Simulation summary

According to GGA-PBEsol, a Cr substitutional on Al in aluminum nitride (AlN) (charge +1, 2 unpaired electrons) has a distance from Cr to N (the 3 nearest N) of 1.86 Å, a stretching force constant between Cr and N (the 3 nearest N) of 11.2 eV/Å², a distance from Cr to N (the 4th nearest N) of 1.88 Å and a stretching force constant between Cr and N (the 4th nearest N) of 9.5 eV/Å².